Simulation summary

| compound | space group | system | functional | remark | result |
|---|---|---|---|---|---|
| Nb₂TaN₃ | Amm2 | - | DFT (PBE) | - | formation energy from the elements -1.14 eV atom⁻¹ |
| LuScInN3 | Imm2 | - | DFT (LDA) | doubtful: it includes the strain energy of another functional's geometry | formation energy from the elements -1.44 eV atom⁻¹ |
| MoReSe4 | P-6m2 | - | DFT (PBE) | doubtful: it includes the strain energy of another functional's geometry | formation energy from the elements -0.36 eV atom⁻¹ |
| KLiTaNbO6 | R3 | - | DFT (LDA) | doubtful | electron effective mass m* 2.71 m₀ |
| InGaPAs | P3m1 | - | HSE06+D3(BJ) | - | theoretical E_g^dir 0.665 eV |
| Ga₄InN₄Sb | R3m | - | DFT (PBEsol) | - | volume 15.0 A^3/atom |
| TaSi | Cmmm | - | WC | - | electronic density of states near the Fermi level (within about 0.2 eV) 0.414 states/eV per atom; Fermi velocity averaged over the Fermi surface 8.283 10⁵ m/s |
| Cd₂SeS | P-4m2 | under biaxial strain of -0.75% in the (001) plane | Stillinger-Weber (force field) | - | E(ε) − E(0) 0.980 meV atom⁻¹; mean in-plane stress σ_∥ (positive = tensile) -0.807 GPa |
| Fe₂SeTe | P-6m2 | -3% axial strain in the [1-100] direction | DFT (PBEsol) | - | volume 15.9 A^3/atom |
| hawleyite (CdS) | - | -1% axial strain in the [001] direction | DFT (r2SCAN) | - | E(ε) − E(0) 0.230 meV atom⁻¹; uniaxial normal stress (compression negative) -0.252 GPa |
| cubic Ti₃Sb | - | - | DFT (PBEsol) | - | formation energy from the elements -0.44 eV atom⁻¹ |
| CaK₂H₂Br₂ | P4/mmm | - | PBE+D3 | - | theoretical band gap E_g 3.57 eV |